monoclinic ZrO2 (space group P21/c), Cl on O's site next to Sr on Zr's site, charge -2, spin 1/2, on the O site with 3 Zr at a mean 2.09 Å, about C1 symmetry, nucleus: Cl with 2 Zr at 2.45 to 2.49 Å, 2 O at 2.60 to 2.68 Å and 1 Sr at 2.74 Å, part of the defect, 2.49 Å from the atom with the most spin
functional: PBEsol on HSE06 geometries
remark: the sign means little, as η is near 1
quadrupolar coupling constant CQ of chlorine-35: -13.6 MHz

α-Al2O3 (space group R-3c), Cl on O's site next to interstitial O, charge 0, spin 1/2, about C1 symmetry, nucleus: Cl with 4 Al at 2.16 to 2.31 Å, part of the defect, 3.12 Å from the atom with the most spin
functional: DD-PBE0 on HSE06 geometries
remark: this charge is never the stable one
quadrupolar coupling constant CQ of chlorine-35: 13.2 MHz
N↑ − N↓ in the atom's Voronoi cell: -0.003 electrons

cubic Y2O3, chlorine dopant on an oxygen site, charge -1, spin 1, about C1 symmetry, nucleus: Cl with 4 Y at 2.54 to 2.75 Å and 2 O at 2.90 Å, part of the defect, 2.66 Å from the atom with the most spin
functional: PBEsol on HSE06 geometries
quadrupolar coupling constant CQ of chlorine-35: -4.91 MHz
N↑ − N↓ in the atom's Voronoi cell: 0.016 electrons